Within r2SCAN, delafossite RhPdO2 is found to have a free path beyond which half of the heat is carried at 300 K by the Boltzmann equation in r2SCAN of 155.4 nm and a share of the heat-carrying phonons' scattering that is by four-phonon collisions at 300 K by the Boltzmann equation in r2SCAN of 12.7 %.

Within r2SCAN, the (01-1) surface of AgZn3GaS5 in P1 is found to have a surface energy of 0.45 J/m2.